Relaxed structures from a DFT study of the gas-phase abstraction Ta(CH3)3Cl2 + CF3 → Ta(CH2)(CH3)2Cl2 + CHF3

They can include metastable forms and fragments. Learned potentials proposed many of the starting structures.

The products' complex (4 C, 2 Cl, 3 F, 9 H and 1 Ta atoms, doublet), relaxed in ωB97X-D3(BJ):
19
pbc="F F F"
Ta -0.402 0.82 -0.563
C 1.678 1.107 -0.16
H 1.909 2.172 -0.348
H 2.281 0.504 -0.858
H 1.958 0.856 0.873
C -1.706 2.507 -0.387
H -1.897 3.007 -1.346
H -2.663 2.191 0.061
H -1.237 3.228 0.307
C -1.187 -1.032 -1.095
H -2.267 -1.184 -1.249
H -0.592 -1.94 -1.271
H 0.389 -2.082 2.134
Cl 0.022 1.321 -2.797
Cl -0.82 0.384 1.712
F 0.134 -3.652 0.897
C 0.952 -2.753 1.468
F 1.541 -2.043 0.485
F 1.907 -3.411 2.137

The reactants' complex (4 C, 2 Cl, 3 F, 9 H and 1 Ta atoms, doublet), relaxed in ωB97X-D3(BJ):
19
pbc="F F F"
Ta 0.184 -0.288 -0.667
C 1.798 -0.034 0.721
H 1.889 1.017 1.04
H 2.723 -0.292 0.173
H 1.72 -0.682 1.606
C -1.623 0.863 -0.608
H -2.416 0.403 -0.002
H -1.433 1.888 -0.25
H -1.976 0.942 -1.653
C 0.485 -1.601 -2.329
H -0.059 -1.201 -3.202
H 1.558 -1.615 -2.585
H 0.146 -2.627 -2.131
Cl 1.126 1.422 -1.938
Cl -0.756 -1.994 0.599
F -2.076 0.696 2.703
C -0.772 0.827 2.547
F -0.102 0.175 3.478
F -0.416 2.103 2.497
